Calculated properties

Ga2In5P5As2 [R3m], +0.75% biaxial strain parallel to (0001); r²SCAN (remark: without LO-TO splitting); highest zone-center phonon frequency 363 cm⁻¹
ordered Rb0.5K0.5CdSb [P-3m1]; r²SCAN (remark: without LO-TO splitting); highest zone-center phonon frequency 165 cm⁻¹
KIBr2 [R-3m]; PBEsol+D4 (remark: without LO-TO splitting); highest zone-center phonon frequency 171 cm⁻¹
ZnCs3F6 [P-1]; r²SCAN (remark: without LO-TO splitting); highest zone-center phonon frequency 432 cm⁻¹
ordered AlTeBr0.25Cl0.25I0.5 [P1]; r²SCAN+D3(BJ) (remark: without LO-TO splitting); highest zone-center phonon frequency 517 cm⁻¹
NiSiO3 [R-3]; GGA-PBEsol (remark: without LO-TO splitting); highest zone-center phonon frequency 752 cm⁻¹
ordered MgSe0.125S0.125Te0.75 [Pm], uniaxial [010] strain of -1%; PET-MAD-S 1.6+D3(BJ) (machine-learned potential) (remark: without LO-TO splitting); highest zone-center phonon frequency 329 cm⁻¹
GeBiSe3 [R-3]; rVV10 (remark: without LO-TO splitting); highest zone-center phonon frequency 293 cm⁻¹
Pt2TiS3Se3 [Cm], -1.5% biaxial strain parallel to (001); r²SCAN+D3(BJ) (remark: without LO-TO splitting); highest zone-center phonon frequency 408 cm⁻¹
Rb2TeS2 [Cmc2_1], +3% biaxial strain parallel to (001); r²SCAN (remark: without LO-TO splitting); highest zone-center phonon frequency 337 cm⁻¹
ZrAl3 [Pm-3m], at 12 GPa; r²SCAN (remark: without LO-TO splitting); highest zone-center phonon frequency 386 cm⁻¹
ordered Hg0.5Cd0.25Zn0.25O [I-42m]; r²SCAN (remark: without LO-TO splitting); highest zone-center phonon frequency 498 cm⁻¹